Crystal & Case & Functional & Remark & Quadrupole coupling C_Q of ¹¹⁵In [MHz] \\
\hline
InGaZnO$_4$ (amorphous, quench rate = 3 K/ps) & In atom (bonded to 5 O at 2.10 to 2.35 Å), pristine structure from quench run 7 & LAK on r2SCAN geometries & such values missed their lab check, which had only other elements; a learned potential made the glass; the sign means little, as η is near 1 & 155 \\